DFT results

Task: estimate the r2SCAN on HSE06 geometries result for a defect pair of Nb on the Hf site and C on the O site in monoclinic HfO₂ (defect charge +2, S = 1/2, O position (3 × Hf, d_avg = 2.08 Å), ~C1 point symmetry).
Answer: N↑ − N↓ summed over all C atoms 0.64 electrons, N↑ − N↓ summed over all Hf atoms 0.03 electrons, N↑ − N↓ summed over all Nb atoms 0.08 electrons and N↑ − N↓ summed over all O atoms 0.26 electrons

Q: What does r2SCAN on HSE06 geometries give for a defect pair of a substitutional Sn impurity and a substitutional Mg impurity in cubic diamond (C) (defect charge +2, total spin 1, approximate point group C3v) (remark: probably depends on the cell's size)?
A: The N↑ − N↓ summed over all C atoms is 1.96 electrons, the N↑ − N↓ summed over all Mg atoms is 0.03 electrons and the N↑ − N↓ summed over all Sn atoms is 0.01 electrons.

Task: estimate the DD-PBE0 on HSE06 geometries result for a defect pair of vanadium on the Si site and P on the Si site in 4H-SiC (4H, charge state 0, S = 1, kk configuration on the Si sublattice, approx. C1 symmetry).
Answer: N↑ − N↓ summed over all C atoms 0.03 electrons, N↑ − N↓ summed over all P atoms 0.01 electrons, N↑ − N↓ summed over all Si atoms 0.13 electrons and N↑ − N↓ summed over all V atoms 1.83 electrons

Q: What does HSE06 give for a defect pair of Ti on the Zr site and C on the O site in monoclinic ZrO₂ (defect charge -1, S = 1/2, O position (4 × Zr, d_avg = 2.21 Å), ~C1 point symmetry) (remark: this charge is never the stable one)?
A: The N↑ − N↓ summed over all C atoms is 0.71 electrons, the N↑ − N↓ summed over all O atoms is 0.20 electrons, the N↑ − N↓ summed over all Ti atoms is -0.03 electrons and the N↑ − N↓ summed over all Zr atoms is 0.13 electrons.